1. NaCaCoH6 (No. 216): SevenNet-0 (machine-learned potential) Voigt–Reuss–Hill shear modulus 8.00 GPa, Young's modulus (Voigt–Reuss–Hill average) 22.31 GPa, elastic stiffness constant C11 52.98 GPa, elastic stiffness constant C12 26.76 GPa, elastic stiffness constant C44 5.68 GPa, isotropic Poisson ratio (VRH) 0.395
2. β-Cr2N (No. 162): PBEsol+DMFT largest persistent d-electron local moment in the paramagnet 0.425 Bohr magnetons, largest equal-time local magnetic moment of any d shell 2.040 Bohr magnetons
3. GaAl2P2Sb (I-4m2), (100) surface, 8.0 Å film: WC VBM depth below vacuum 4.87 eV
4. Nb13Rh3 (No. 38), palladium atom occupying a rhodium lattice site (next to 11 Nb and 3 Rh), 1 in 6: r2SCAN+D3(BJ)-ATM near-Fermi-level density of states (DOS, window half-width ≈ 0.4 eV) 0.806 states/eV per atom
5. BaGe3TeSe3 (No. 8): DFT-PBEsol enthalpy of formation -0.56 eV per atom
6. Ag2GaAl4(11-20) surface (No. 166), 6.0 Å film: DFT (LDA) vacuum work function 4.46 eV
7. HgTlCl(100) surface (No. 129), 4.4 Å film: WC VBM depth below vacuum 5.74 eV
8. Nb5Ru3 (No. 123): DFT-HSE06 (remark: doubtful: it includes the strain energy of another functional's geometry) enthalpy of formation -0.29 eV per atom